Computed values

compound & space group & system & theory & minimum optical phonon frequency ω_min at the Γ point (imaginary modes negative) [cm⁻¹] \\
\hline
Cd3HgZn2Te6 & P3m1 & at 1.5 GPa & DFT-r2SCAN & 15.52 \\